Computed values

According to r²SCAN, Be on Ga's site next to interstitial H in β-Ga2O3 (C2/m) (charge 0, on the Ga site with 4 O at 1.84 to 1.87 Å) has a Bader partial charge q on one oxygen atom lying 1.1 Å from the defect center of -1.36 e, a Bader partial charge q on one oxygen atom lying 1.9 Å from the defect center of -1.43 e, an avg. Bader charge (2 O sites, 2.3 Å from defect center) of -1.41 e, an avg. Bader charge (2 O sites, 2.7 Å from defect center) of -1.31 e, a Bader partial charge q on one gallium atom lying 2.8 Å from the defect center of 1.99 e and an avg. Bader charge (2 Ga sites, 2.9 Å from defect center) of 1.99 e.
According to DD-r2SCAN, H_i-O_i in zincblende Si0.5Ge0.5 (No. 216) (alloy with ordered site occupancy, spin-only moment 0 μ_B at charge state +1, 1 μ_B at charge state 0, higher-energy metastable configuration at charge state 0) (remark: one charge is never the lowest (negative U); depends on the cell's size) has a configuration-coordinate difference ΔQ between the q = +1 and q = 0 equilibrium geometries of 0.96 amu^½ Å and a max. atomic displacement, +1/0 of 0.07 Å.
According to r2SCAN + T-matrix and Boltzmann transport, N_i in alpha-Al2O3 (No. 167) (q = +3, defect density 1×10²⁰ cm⁻³, without phonon-carrier scattering) (remark: this method missed its lab check on dopants that give free carriers; the defect's scattering is probably a little low) has an average phonon-defect relaxation rate 1/τ at 2 THz, force-constant change only of 1.6 ns⁻¹, an average phonon-defect relaxation rate 1/τ at 3 THz, force-constant change only of 9.1 ns⁻¹, an average phonon-defect relaxation rate 1/τ at 4 THz, force-constant change only of 35 ns⁻¹, an average phonon-defect relaxation rate 1/τ at 6 THz, force-constant change only of 270 ns⁻¹, an average phonon-defect relaxation rate 1/τ at 8 THz, force-constant change only of 280 ns⁻¹ and an average phonon-defect relaxation rate 1/τ at 12 THz, force-constant change only of 250 ns⁻¹.
At the DD-PBE0 on r2SCAN+rVV10 cells level, HfAl2O5 (amorphous) (remark: a learned potential made the glass) shows a theoretical E_g (tail states included) of 7.15 eV.